{"formula": "silver chromate (Ag2CrO4)", "sg": "I-42m, tetragonal", "xc": "r2SCAN shifted to the HSE06 gap", "calculated excess of the optical onset over the energy gap [eV]": 0.01, "threshold energy for direct absorption of 10 per micrometer [eV]": 2.54, "linear absorption coefficient (direct transitions, 589 nm) [per μm]": 0.00, "maximum theoretical PV efficiency for a 0.5-micrometer-thick absorber (direct absorption only) [%]": 19.5}
{"formula": "PtMnCa2O6", "sg": "C2/m, monoclinic", "xc": "r2SCAN+U shifted to the HSE06 gap", "refractive index for 589 nm light polarised at an angle of 14° to the a-axis": 3.36, "RI at 589 nm (vibration direction 13° from b)": 3.65, "n at 589 nm along the indicatrix axis 25° from the crystallographic c axis": 3.93}
{"formula": "PuNa2Cs2S4", "sg": "C2/m, monoclinic", "xc": "r2SCAN+rVV10", "heat of formation [eV/atom]": -1.5}
{"formula": "SnAlPt5", "sg": "P4/mmm, tetragonal", "xc": "r²SCAN", "heat of formation [eV/atom]": -0.6}
{"formula": "Ni2LaCaSb2", "sg": "P63/mmc, hexagonal", "xc": "r²SCAN", "wavelength of the reflectance dip [nm]": 480, "reflectance at the dip [%]": 28}
{"formula": "AlGaSe3", "sg": "Cmc21, orthorhombic", "xc": "r2SCAN+rVV10", "hole effective mass along the b axis [mₑ]": 0.63, "a-axis hole effective mass [mₑ]": 1.4, "hole mass parallel to the c-axis [mₑ]": 2.0}
{"formula": "AuPt3Sr2Si4", "sg": "P-4m2, tetragonal", "xc": "r²SCAN", "closest Pt–Si contact distance [Å]": 2.46, "closest Au–Si contact distance [Å]": 2.54, "closest Sr–Si contact distance [Å]": 3.26}
{"formula": "Na2Rb2SeS", "sg": "P4mm, tetragonal", "xc": "r2SCAN+rVV10", "ΔE(VB1–VB2) [eV]": 0.00}
{"formula": "RuSb2Te", "sg": "Immm", "xc": "r2SCAN+rVV10", "optical dielectric constant (real part, 633 nm)": 22, "imaginary part of the relative permittivity at 633 nm": 17}
{"formula": "CrY2C2", "sg": "C2/m, monoclinic", "xc": "r²SCAN", "elastic modulus c11 [GPa]": 213, "elastic modulus c12 [GPa]": 46.6, "elastic modulus c13 [GPa]": 64.6, "elastic modulus c22 [GPa]": 247, "elastic modulus c23 [GPa]": 49.9, "elastic modulus c33 [GPa]": 210}
{"formula": "AgRhF5", "sg": "C2/c", "xc": "r²SCAN", "hull distance [meV atom⁻¹]": 15, "cohesive energy E_c [eV/atom]": 3.41, "calculated density [g/cc]": 5.03}
{"formula": "PbBiF5", "sg": "P1", "xc": "r²SCAN", "mean Bader effective charge Q_B of Pb [e]": 1.63, "mean Bader effective charge Q_B of Bi [e]": 2.26, "mean Bader effective charge Q_B of F [e]": -0.78}